HfF4(100) surface, top Hf atom (originally bonded to 6 F) carrying 3 HCOO (the surface has 3 F fewer), simulation cell with a 1.52 nm² cross-section parallel to the surface by r²SCAN+rVV10 → q_Bader(Hf) 2.93 e, summed ligand Bader charge -1.99 e, displacement of the Hf atom toward the vacuum 0.06 angstrom, shortest Hf-surface bond distance, d_min 2.06 angstrom, number of remaining Hf–surface bonds 5
a-HfF4, top Hf atom (originally bonded to 6 F) carrying 2 NH3, simulation cell with a 1.39 nm² cross-section parallel to the surface by r²SCAN+rVV10 (remark: one site of one small amorphous model) → q_Bader(Hf) 2.84 e, summed ligand Bader charge 0.29 e, displacement of the Hf atom toward the vacuum -0.05 angstrom, shortest Hf-surface bond distance, d_min 2.05 angstrom, number of remaining Hf–surface bonds 4
HfO2(-111) (monoclinic, fluorinated surface, 18.3 F/nm²), top Hf atom (originally bonded to already come out onto the surface, 6.3 Å from its site, and has 6 F) carrying 1 H (the surface has 1 F fewer), reconstructed surface, 1.31 nm² cell by r²SCAN+rVV10 (remark: the surface has many rebuilt forms, and lower ones may exist; the surface is metastable, as it has a lower form) → q_Bader(Hf) 2.79 e, displacement of the Hf atom toward the vacuum -1.32 angstrom, shortest Hf-surface bond distance, d_min 2.06 angstrom, number of remaining Hf–surface bonds 3
surface-chlorinated monoclinic HfO2(-111) (Cl coverage: 9.2 atoms/nm²), top Hf atom (originally bonded to 4 O and 3 Cl) carrying 1 DME (DME = 1,2-dimethoxyethane), simulation cell with a 1.31 nm² cross-section parallel to the surface by r²SCAN+rVV10 (remark: includes the strain of a crowded layer) → q_Bader(Hf) 2.52 e, summed ligand Bader charge 0.13 e, displacement of the Hf atom toward the vacuum 4.75 angstrom, shortest Hf-surface bond distance, d_min 2.52 angstrom, number of remaining Hf–surface bonds 1